Simulation summary

| Formula | Symmetry | Case | Functional | Remark | Result |
|---|---|---|---|---|---|
| HfVGe2 (hafnium vanadium germanide) | Imm2 | - | HSE03 | doubtful: it relaxed to a cell whose proportions differ from the given one's by over 8% | theoretical E_gap 0.0 eV |
| AuGaS2 (gold gallium sulfide) | R-3m | - | PET-OMAD-S (machine-learned potential) | - | lowest q = 0 optical phonon frequency ν_opt (minus sign if imaginary) 64.62 cm^-1 |
| AlB3PAs3 | Pm | - | PET-OMat-S (machine-learned potential) | - | ΘD (elastic) 561.4 K |
| Sn3HfS4Se4 | P3m1 | - | DFT (r2SCAN) | - | conduction-band effective mass 0.45 mₑ |
| MoCu2 | Fd-3m | - | WC | - | mean atomic volume 13 A^3/atom |
| HgZn2Te3 (mercury zinc telluride) | C2221 | - | hybrid DFT (HSE06) | - | theoretical E_gap 1.3 eV |
| Ni2LaAsN | Cmcm | - | DFT (r2SCAN) | - | mean atomic volume 15 A^3/atom |
| Al3NP2 | P-4m2 | - | LAK | doubtful | hole effective mass mh* harmonically averaged over directions 0.456 mₑ |
| CaAuP (calcium gold phosphide) | P63/mmc | - | DFT (r2SCAN) | without LO-TO splitting | highest Γ-point phonon frequency 234 cm^-1 |
| CsCu2BiCl6 (cesium copper bismuth chloride) | R-3 | 1 GPa | DFT (r2SCAN) | - | mean atomic volume 32 A^3/atom |
| CaTiIrIn | F-43m | - | DFT (r2SCAN) | - | hole effective mass mh* harmonically averaged over directions 1.023 mₑ; Voigt–Reuss–Hill shear modulus 33.48 GPa; Young's modulus (Voigt–Reuss–Hill average) 92.12 GPa; elastic stiffness constant C11 168.2 GPa; elastic stiffness constant C12 101.3 GPa |
| MoRu5 intermetallic | P-62m | - | r2SCAN+rVV10 | - | mean atomic volume 14 A^3/atom |
| Rb4KH5 (rubidium potassium hydride) | R-3m | - | r2SCAN+D4 | - | mean atomic volume 26 A^3/atom |
| MgCu2Ga | P4/mmm | - | SOGGA | - | incompressibility 102 GPa |
| Li4Co | I4/m | - | BEEF-vdW | - | formation enthalpy 0.2 eV atom⁻¹ |
| BaAl2PtSi | I4mm | - | hybrid DFT (HSE06) | - | density of states N(E) averaged over approximately EF ± 0.2 eV 0.354 states/eV per atom |